Calculated properties

| Crystal | Space group | Case | Functional | Maximum first-shell Ta–neighbour separation r_max [Å] | Average Poisson strain [%] |
|---|---|---|---|---|---|
| Ta3W3Mo2 | Immm | -1.2% uniaxial strain along [001] | r²SCAN | 2.803 | 0.400 |